DFT results

Q: What does B2GP-PLYP-D3(BJ)//ωB97X-D3(BJ) give for gaseous TiOCl (name: chlorooxotitanium) (remark: not checked against measurements)?
A: The vertical ionization energy is 8.24 eV, the adiabatic ionisation energy is 7.78 eV, the vertical electron affinity is 1.33 eV, the adiabatic EA is 1.46 eV and the first VDE of the corresponding monoanion is 1.50 eV.